Computed values

crystal & space group & system & theory & result \\
\hline
La2PbI2 & P-3m1, #164 & free-standing 2D crystal, 2L & r2SCAN+rVV10 & energy of cleavage 0.19 J m-2 \\
CaAu3Al7 & R-3c, #167 & neutral Ca-site vacancy (VCa), 44 atoms per supercell, pure elements as reference & PBEsol & formation enthalpy 3.11 eV \\
Hf6Si2P & P-62m, #189 & (10-10) facet, t_film = 18.6 Å & HSE06 & theoretical E_g 0.00 eV \\
HgZn4Te5 & I-4m2, #119 & substitutional Bi on the Te site (BiTe) (site 1 of 3), 1 out of 25 & HSE06 & theoretical largest E_g near the Fermi energy 0.946 eV; theoretical energy separation between the highest filled and lowest empty states 0.127 eV; largest on-site spin moment 0.239 Bohr magnetons \\